Simulation summary

Q: What does DFT (PBE) give for the (100) face of BaSn (No. 63) (10.7 Å thick)?
A: The average nearest-neighbour interatomic distance is 3.273 angstrom, the geometric slab thickness excluding atomic radii is 8.167 angstrom and the shortest nearest-neighbor distance is 2.923 angstrom.

Q: What does DFT (PBEsol) give for the (001) face of MoSi2-type AlAu2 (13.1 Å thick)?
A: The average nearest-neighbour interatomic distance is 2.725 angstrom and the shortest nearest-neighbor distance is 2.685 angstrom.

Q: What does PBE+D3(BJ) give for a sheet of W2S3Se (Pm) (3 layers)?
A: The average nearest-neighbour interatomic distance is 2.428 angstrom, the z_max − z_min of the atomic positions is 15.64 angstrom and the mean interlayer d-spacing is 6.165 angstrom.

Task: estimate the DFT (PBEsol) result for the (010) face of ordered In0.25Ga0.75As0.75Sb0.25 (No. 8) (10.4 Å thick).
Answer: average nearest-neighbour interatomic distance 2.491 angstrom, geometric slab thickness excluding atomic radii 9.186 angstrom and shortest nearest-neighbor distance 2.411 angstrom

Q: What does DFT (PBE) give for the (11-20) face of copper indium selenide (No. 160) (4.2 Å thick)?
A: The average nearest-neighbour interatomic distance is 2.460 angstrom, the geometric slab thickness excluding atomic radii is 2.713 angstrom and the shortest nearest-neighbor distance is 2.352 angstrom.

Q: What does DFT (r2SCAN) give for the (11-20) surface of Cd2Hg2SeTe3 (R3m) (9.3 Å film)?
A: The average nearest-neighbour interatomic distance is 2.714 angstrom, the geometric slab thickness excluding atomic radii is 7.517 angstrom and the shortest nearest-neighbor distance is 2.594 angstrom.

Q: What does DFT (PBEsol) give for the (100) face of Rh2Sn (No. 62) (5.5 Å thick)?
A: The average nearest-neighbour interatomic distance is 2.603 angstrom, the geometric slab thickness excluding atomic radii is 4.411 angstrom and the shortest nearest-neighbor distance is 2.541 angstrom.

Task: estimate the DFT (PBE) result for the (11-20) face of PtCuAl3 (No. 156) (4.2 Å thick).
Answer: average nearest-neighbour interatomic distance 2.523 angstrom, geometric slab thickness excluding atomic radii 2.233 angstrom and shortest nearest-neighbor distance 2.506 angstrom